DFT results

Q³ α-cristobalite SiO2(101) surface (4.9 SiOH nm⁻²), band of the Si-O stretch of O bonded to Hf and Si (one mode per cell) at the reacting site after the step Hf-O-H* + GaMe3 → Hf-O-GaMe2* + CH4 (earlier: HfCl4 binds at O-H and loses Cl as HCl, then H2O replaces the grafted group's Cl with OH, releasing HCl (three times)), cell area 1.6 nm²; rev-vdW-DF2 (remark: the product may have lower forms); mean internuclear distance r of the bonds taking part in the stretch: 1.623 angstrom
amorphous oxide of In and Ga in the atomic ratio 1:5, Ga atom (with a share of the trapped electrons; neighbours O at 1.82, 1.88 and 1.94 Å; nearest metal Ga at 2.48 Å; 1.45 Å from the defect) at an O vacancy (charge 0; the missing O was bonded to 3 Ga; nearest metals Ga at 1.5 Å, Ga at 1.5 Å, Ga at 3.4 Å, Ga at 3.7 Å and Ga at 3.7 Å); r2SCAN (remark: a learned potential made the glass; includes a lasting rearrangement of the glass); change in atomic-sphere s occupancy Δn_s (same atom, with the defect minus without): 0.05
zinc-blende GaAs in F-43m, Mg on Ga's site next to a vacancy of As, charge +1, spin 1/2, about C3v symmetry, nucleus: As with 4 Ga at 2.45 to 2.46 Å, 6.03 Å from the atom with the most spin, mean of 6 alike; HSE06 (remark: this charge is never the stable one; not fully relaxed; the isotropic part lacks core polarization; in a test radical the isotropic part was over 25% off the all-electron value); ⁷⁵As isotropic hyperfine coupling constant a_iso: 15.4 MHz; axial component T of the As-75 hyperfine tensor (A∥ = a_iso + 2T): 1.23 MHz
β-Ga2O3 in C2/m, W_{Ga} center, charge +1, spin 1, on the Ga site with 6 O at a mean 2.00 Å, about C1 symmetry, nucleus: W with 6 O at 1.95 to 2.11 Å, part of the defect and with the most spin; HSE06; integrated spin magnetization in the atom's Voronoi volume: 1.524 electrons; spin-up minus spin-down s occupation in the atom's PAW sphere: 0.091 electrons; N_p↑ − N_p↓ in the atom's PAW sphere: 0.004 electrons; d-orbital spin population in the atom's PAW sphere: 1.475 electrons; N_f↑ − N_f↓ in the atom's PAW sphere: 0.001 electrons
IrCl(CO)3* on O-precovered Ir(111), 7.8 O nm⁻², surface cell area 1.03 nm²; optB88-vdW//rev-vdW-DF2 (remark: the same calculation in rev-vdW-DF2 missed its lab check on clean surfaces); E_ads (negative if bound): -1.88 eV
Si(100)-(2×1):H with one H per dimer atom, etch step (*Si)2(*SiH)Si• + CHF3(g) → (*Si)2(*SiH)SiF + CHF2(g) (the dangling bond taking F from CHF3), 1.18 nm² surface cell; transition-state theory on rev-vdW-DF2//r²SCAN+rVV10 (remark: r2SCAN+rVV10 missed its lab check on barriers; semilocal DFT tends to lower or remove radicals' barriers); log base 10 of the number of barrier crossings per second per open site from the gas at 25 °C and 1 Torr: -10.6; log base 10 of the number of barrier crossings per second per open site from the gas at 250 °C and 1 Torr: -4.8; log base 10 of the number of barrier crossings per second per open site from the gas at 600 °C and 1 Torr: -1.4; log10(k/s⁻¹) for barrier crossing from the adsorbed state at 25 °C: -2.6; log10(k/s⁻¹) for barrier crossing from the adsorbed state at 250 °C: 4.1
Si0.5Ge0.5(100)-(2×1), with one Cl on each dimer atom, etch step (*Ge)(*Si)GeCl2 + Cl(g) → (*Ge)GeCl3 + *Si• (Cl• breaking the Ge-Si back bond, from the Ge side; once the site has reacted with 1 Cl2), at a site where one Ge atom starts bonded to Cl at 2.18, Cl at 2.27, Si at 2.44, Ge at 2.53 Å, 1.22 nm² cell; RPBE//r²SCAN+rVV10 (remark: r2SCAN+rVV10 missed its lab check on barriers; includes the strain of a crowded layer; one random arrangement of the alloy; semilocal DFT tends to lower or remove radicals' barriers; the path was followed in a higher electronic state; the saddle may be that of another motion); energy barrier from the adsorbed state: 0.58 eV; reverse activation barrier, E_a,rev: 1.90 eV
AlN (space group P63mc) with 1.39% Se occupancy of the N sites (6.7×10²⁰ Se atoms per cm³), neutral dopants repeated periodically, r2SCAN lattice constants of the undoped host, site symmetry m (C_s), SOC neglected; TASK on r²SCAN geometries (remark: not checked against measurements); change in VBM energy due to doping, with the host atom cores as reference: 0.019 eV; valence-band-edge spectral weight after doping: 77 %; Se-projected weight of the valence-band edge: 7.3 %; VB edge exchange splitting (minority spin minus majority spin): 0.012 eV; doping-induced conduction band edge shift (aligned at the host cores): 0.002 eV; unfolded weight at the conduction band edge E_c: 86 %
pristine amorphous HfO2 surface, etch step F2(g) → 2 F (together on 1 Hf), with the surface's Hf-O and O-O formed, and O-Hf parted (F2 breaking its F-F bond), 1.19 nm² surface cell; rev-vdW-DF2//r²SCAN+rVV10 (remark: not checked against measurements; one patch of a glass that a learned potential made; other bonds change too); ΔE_rxn (separated reactants → product): -3.62 eV
amorphous oxide of In and Ga in the atomic ratio 3:1, In atom (bonded to 5 O; 2.40 Å from the defect) at an O vacancy with one H 3.2 Å away (charge -1; as H on metal; the missing O was bonded to 4 In; the metals nearest to the vacant site are In at 1.8 Å, In at 1.8 Å, In at 2.4 Å, In at 3.8 Å and In at 3.8 Å); HSE06 on r²SCAN geometries (remark: such values missed their lab check, which had only other elements; a learned potential made the glass; metals trap two of the electrons, and in HSE06 such forms are almost never as stable as charge +1; the sign means little, as η is near 1); nuclear quadrupole interaction constant C_Q(¹¹⁵In): 248 MHz
the reaction iPr-amd* → CH3CH(CH3)NCCH3* + CH3CH(CH3)N* on Al/Cu-terminated η2-CuAl(001) (axes b < c < a), iPr-amd: N,N'-diisopropylacetamidinate; rev-vdW-DF2; carbon-nitrogen distance in the activated complex (bond being broken): 1.95 angstrom; ν‡ (magnitude of the imaginary frequency, fixed slab): 278 cm⁻¹; Bader charge on the adsorbate in the transition state (net): -1.99 e; zero-point energy contribution to the forward activation barrier: -0.11 eV
cubic Cu in Fm-3m, Pt solute atom at the (100) surface, (9 -1 1) vicinal slab, no reconstruction, steps ∥ [011], terraces 11.4 Å across, 1 step-bound Pt adatom/7.6 Å of step; PBEsol; Δz above the unrelaxed step-edge atoms: -0.08 angstrom; lateral offset from the unrelaxed step edge toward the lower terrace: 2.46 angstrom; d_min(Pt-Cu): 2.46 angstrom